First-principles data

Compound  Symmetry  Functional  Remark  Result
InPO  #12  rev-vdW-DF2  doubtful  hole conductivity effective mass (directional harmonic mean) 0.562 m_e
Pb2Mn2STe3  C2/m  r2SCAN meta-GGA  not the ground state  hole conductivity effective mass (directional harmonic mean) 0.237 m_e; largest atomic spin magnetic moment 4.476 μB